{"compound": "Na2O3Zn2", "space_group": "C2/m", "system": "temperature: 300", "method": "r2SCAN", "phonon MFP at 50% of cumulative κ_L at 300 K from the Boltzmann transport equation with r2SCAN [nm]": 17.4}
{"compound": "Cu4Ga3Nb6", "space_group": "P212121", "method": "r2SCAN", "net spin moment [Bohr magnetons per atom]": 0.00}